{"compound": "triclinic C16H16O5S", "space_group": "No. 2", "system": "F_O defect, site 2i at 0.1 0.23 0.45", "method": "r2SCAN+rVV10 with HSE06 band edges", "remark": "further charges may be stable", "E(+1/0) - E_VBM [eV]": 1.11, "E_CBM - E(+1/0) [eV]": 2.70}
{"compound": "orthorhombic BaSr2O3", "space_group": "No. 71", "system": "H_i defect", "method": "r2SCAN with HSE06 band edges", "E(+1/-1) - E_VBM [eV]": 2.80, "E_CBM - E(+1/-1) [eV]": 1.13}
{"compound": "cubic NaYRuH6", "space_group": "No. 216", "system": "V_H defect", "method": "r2SCAN with HSE06 band edges", "E(+1/0) - E_VBM [eV]": 1.86, "E_CBM - E(+1/0) [eV]": 2.08, "E(0/-1) - E_VBM [eV]": 3.24, "E_CBM - E(0/-1) [eV]": 0.71}
{"compound": "paracelsian-type SrGa2Si2O8", "system": "V_Si defect, site 4e at 0.45 0.7 0.06", "method": "HSE", "remark": "further charges may be stable", "E(-2/-3) - E_VBM [eV]": 4.22, "E_CBM - E(-2/-3) [eV]": 1.75, "E(-3/-4) - E_VBM [eV]": 4.29, "E_CBM - E(-3/-4) [eV]": 1.68}